Ti3Fe5Ge2 (R-3m), (0001) surface, no spin / r2SCAN (remark: may be polar) / surface energy σ 3.19 J/m²